## Br1 Cs2 I1 Li2 O1 (I4mm, No. 107)
DFT-r2SCAN results
formation energy per atom: -1.55 eV atom⁻¹

## Al2 Ru3 Si1 (Cmmm, No. 65)
DFT-r2SCAN results
remark: without LO-TO splitting
highest-frequency Γ mode without LO–TO splitting: 366 cm⁻¹